Computed values

| Crystal | Symmetry | System | Functional | Effective mass of electrons [m₀] | observed |
|---|---|---|---|---|---|
| silicon dioxide | P2₁, #4 | sheared by +3% between the [100] and [010] axes | DFT-r2SCAN | 0.55 | SiO2 (amorphous): electron mass = 0.5 m_e (film, tunnelling effective mass, thermally grown thin oxide, Fowler-Nordheim tunnelling) |
| Si₂HCl₅ | P2₁/c, #14 | external pressure of 0.5 GPa | HSE06+D3(BJ) | 1.96 | - |
| Li2HCl | R-3m | +2% biaxial strain in the (0001) plane | WC | 0.47 | - |
| Cs₂HgPo₂ | C2/m, #12 | - | AM05 | 0.25 | - |
| Rb₂CaMgAs₂ | P4̄m2, #115 | - | vdW-DF3-opt2 | 0.15 | - |
| SrPb₂SnTe₄ | P4/mmm, #123 | sheared by +1.5% between the [110] and [001] axes | DFT-r2SCAN | 0.16 | - |
| BaAu₂SnSeO₃ | P1, #1 | - | DFT-PBEsol | 0.53 | - |
| CsAlS₂ | C2/c, #15 | -0.75% strain applied along the [010] axis | GLLB-SC | 0.38 | - |